Simulation summary

[r²SCAN] CaTiIrGa (space group F-43m): Poisson's ratio from the Hill-averaged bulk and shear moduli = 0.333, polycrystalline longitudinal sound velocity = 4.777 km s⁻¹, polycrystalline transverse sound velocity = 2.388 km s⁻¹, θD from the mean sound velocity = 312.8 K
[r2SCAN+rVV10] MoBr2Cl2 (space group C2/m, No. 12): Poisson's ratio from the Hill-averaged bulk and shear moduli = 0.285
[GGA-PBEsol] MgIrNiGa (space group F-43m, No. 216): Poisson's ratio from the Hill-averaged bulk and shear moduli = 0.378
[SOGGA11] fluorite-type cobalt disilicide (space group Fm-3m, No. 225): Poisson's ratio from the Hill-averaged bulk and shear moduli = 0.337, polycrystalline longitudinal sound velocity = 7.000 km s⁻¹, polycrystalline transverse sound velocity = 3.467 km s⁻¹, θD from the mean sound velocity = 491.7 K [observed: Debye temperature 510 K]
[HSE] Zr3AuN (space group Pm-3m, No. 221): Poisson's ratio from the Hill-averaged bulk and shear moduli = 0.270, polycrystalline longitudinal sound velocity = 5.690 km s⁻¹, polycrystalline transverse sound velocity = 3.196 km s⁻¹, θD from the mean sound velocity = 408.4 K
[r2SCAN+D3(BJ)] ordered In0.5Ga0.5S (space group C2/m, No. 12) (remark: doubtful): Poisson's ratio from the Hill-averaged bulk and shear moduli = 0.273
[MACE-MPA-0 (machine-learned potential)] Ba2ZrMnO6 (space group Fm-3m, No. 225) (remark: not the ground state): Poisson's ratio from the Hill-averaged bulk and shear moduli = 0.255, polycrystalline longitudinal sound velocity = 6.141 km s⁻¹, polycrystalline transverse sound velocity = 3.523 km s⁻¹, θD from the mean sound velocity = 485.7 K
[MACE-MPA-0+D3(BJ) (machine-learned potential)] PbGa2O4 (space group Fd-3m, No. 227): Poisson's ratio from the Hill-averaged bulk and shear moduli = 0.465, polycrystalline longitudinal sound velocity = 4.119 km s⁻¹, polycrystalline transverse sound velocity = 1.055 km s⁻¹, θD from the mean sound velocity = 152.8 K
[r2SCAN+rVV10] ordered Na0.5Li0.5MnCl3 (space group R3, No. 146): Poisson's ratio from the Hill-averaged bulk and shear moduli = 0.315, polycrystalline longitudinal sound velocity = 4.483 km s⁻¹, polycrystalline transverse sound velocity = 2.329 km s⁻¹, θD from the mean sound velocity = 279.6 K
[GGA-PBEsol] KHTe (space group P1, No. 1): Poisson's ratio from the Hill-averaged bulk and shear moduli = 0.359
[GGA-PBEsol] K2NaCrH6 (space group Fm-3m, No. 225): Poisson's ratio from the Hill-averaged bulk and shear moduli = 0.204, polycrystalline longitudinal sound velocity = 5.321 km s⁻¹, polycrystalline transverse sound velocity = 3.246 km s⁻¹, θD from the mean sound velocity = 453.2 K
[r²SCAN] Hf3Ir3Co3AlIn2 (space group Imm2, No. 44): Poisson's ratio from the Hill-averaged bulk and shear moduli = 0.306, polycrystalline longitudinal sound velocity = 4.665 km s⁻¹, polycrystalline transverse sound velocity = 2.468 km s⁻¹, θD from the mean sound velocity = 327.4 K
[N12] Y3PbC (space group Pm-3m): Poisson's ratio from the Hill-averaged bulk and shear moduli = 0.190, polycrystalline longitudinal sound velocity = 4.877 km s⁻¹, polycrystalline transverse sound velocity = 3.018 km s⁻¹, θD from the mean sound velocity = 349.1 K
[AM05] Mo3Cu (space group Pm-3n, No. 223): Poisson's ratio from the Hill-averaged bulk and shear moduli = 0.319, polycrystalline longitudinal sound velocity = 6.304 km s⁻¹, polycrystalline transverse sound velocity = 3.247 km s⁻¹, θD from the mean sound velocity = 445.5 K
[r²SCAN] Co6Fe3AlIn2 (space group Immm, No. 71): Poisson's ratio from the Hill-averaged bulk and shear moduli = 0.283, polycrystalline longitudinal sound velocity = 5.756 km s⁻¹, polycrystalline transverse sound velocity = 3.166 km s⁻¹, θD from the mean sound velocity = 452.4 K
[GGA-PBEsol] K2LaO6At (space group Fm-3m, No. 225): Poisson's ratio from the Hill-averaged bulk and shear moduli = 0.286, polycrystalline longitudinal sound velocity = 5.715 km s⁻¹, polycrystalline transverse sound velocity = 3.127 km s⁻¹, θD from the mean sound velocity = 410.5 K